First-principles data

rSCAN gives BeCd$_2$STe$_2$ in No. 119 a mean electron effective mass of 0.16 electron masses.